Computed values

SrBaNI (P-3m1) | r²SCAN (remark: doubtful) | directionally averaged hole effective mass (harmonic mean): 3.876 m₀